Calculated properties

Within DFT-r2SCAN, CaAlGe3 (space group R-3m) is found to have a magnetic moment of 0.00 μB per atom.
Within r2SCAN+DMFT at 600 K with a fixed double counting, paramagnetic, NiPd8Sr3 (space group R3m) (double counting: fixed, bands: r2scan, kelvin: 600) is found to have a paramagnet's gap by DMFT of 0.0 eV, a paramagnet's largest lasting local moment along one axis by DMFT of 0.94 μB and a largest instantaneous local moment along one axis by DMFT of 1.03 μB.
Within DFT-r2SCAN, a (101)-oriented surface of C2CaMnY (space group Pnma) is found to have a surface energy of 1.02 J/m².
ZnI2 (space group P-4m2) was studied in DFT-r2SCAN, where its density equals 4.61 g/cm³ and its cohesive energy equals 2.03 eV/atom. When ZnI2 (I41/acd) is measured, the cohesive energy is 132 kcal/mol. When ZnI2 (cubic) is measured, the density is 4.666 g/cm³ (287.35 K).
Within DFT-r2SCAN, Co6NiSi3Ti2 (space group P-3m1) is found to have a highest vibration at Γ, without the longitudinal shift of 349 cm⁻¹.
Within DFT-r2SCAN, Co3CuNi3 (space group P2/m) is found to have a density of 9.20 g/cm³, an energy above competing phases of 20 meV/atom, a cohesive energy of 4.58 eV/atom and a states at Fermi level of 0.59 per eV per atom.
Ba2Bi2OSe4 (space group P21/m) was studied in DFT-r2SCAN, where its volume equals 29.5 Å³ per atom.
Within PBEsol+DMFT at 600 K, Mn2N3 (space group Cmc21) (double counting: following, bands: pbesol, kelvin: 600) is found to have a magnetic ions' share of the states at the poorer edge of the gap by DMFT, taken as 0 if there is no gap or a wide band sets it of 0.00 % and a mean lasting moment of the Mn atoms by DMFT of 1.10 μB.
Within r2SCAN+rVV10, As2Se3Si3 (space group P-4) is found to have a volume of 23.0 Å³ per atom.
CuNbO3(CO2) (space group P-3) was studied in r2SCAN+rVV10, where its formation energy equals -1.81 eV per atom.
Fe4Pd3Pt9 (space group R3m) was studied in DFT-r2SCAN, where its largest atomic moment equals 3.60 μB, its magnetisation equals 0.49 T, its size of the spin polarisation at Fermi level equals 0.00 % and its lead of parallel spins over the best other order equals -11 meV per magnetic atom.
Bi2SeSi2 (space group Cm) was studied in r2SCAN+rVV10, where its formation energy equals -0.07 eV per atom.
MgFe2Se4 (space group P222) was studied in r2SCAN+rVV10, where its magnetic moment equals 0.00 μB per atom.
MgN3YZr (space group Cmcm) was studied in DFT-r2SCAN, where its density equals 4.89 g/cm³, its energy above competing phases equals 436 meV/atom and its cohesive energy equals 5.60 eV/atom.
Al4CoFe3 (space group P1) was studied in DFT-r2SCAN, where its shear modulus equals 55 GPa and its Young's modulus equals 146 GPa.
A (02-21)-oriented surface of Bi3HfIr4O14 (space group R-3m) was studied in DFT-r2SCAN, where its surface energy equals 1.20 J/m².